DFT results

1. solute Si atom at the [1-10] symmetric tilt CSL boundary Σ27(115) in fcc Cu, solute coverage of one atom per 1.00 nm²: r2SCAN (remark: this method missed its lab check) segregation energy from a substitutional site in bulk Cu (negative if bound) (most stable site) -0.13 eV